* cubic TiWMoAl [F-43m], (110) face, 6.6 Å film: GGA-PBEsol vacuum work function 4.6 eV